Computed values

Compound & Functional & Remark & Vacancy-mediated migration barrier of substitutional W on Ir sites along [1$\bar{1}$0], as an W–vacancy pair [eV] & Vacancy-mediated migration barrier of substitutional W on Ir sites along [11$\bar{2}$], as an W–vacancy pair [eV] \\
\hline
diffusion of tungsten along the Σ3 (111)[1$\bar{1}$0] symmetrical tilt grain boundary in face-centered cubic iridium & RPBE & the same calculation in r2SCAN missed its lab check & 2.76 & 2.76 \\